Computed values

According to r²SCAN, BaYCuFeO5 in #129 has a ΔH_f of -2.43 eV atom⁻¹.
At the r²SCAN level, CuMn4Ti3O12 in #1 (remark: the magnetic order is undecided) shows a highest magnetic moment on any atom of 4.00 μ_B, a spontaneous magnetization of 0.00 T, a magnitude of the spin polarization at the Fermi level of 0.0 % and an energy gain of the FM state over the most stable alternative spin configuration of -32.3 meV per magnetic atom.
At the r2SCAN+rVV10 level, Cs2CdCrCl6 in #139 shows a highest magnetic moment on any atom of 3.41 μ_B, a spontaneous magnetization of 0.17 T and an energy gain of the FM state over the most stable alternative spin configuration of 11 meV per magnetic atom.
At the r²SCAN level, K4Pt5In3 in #38 shows a theoretical band gap of 0.00 eV.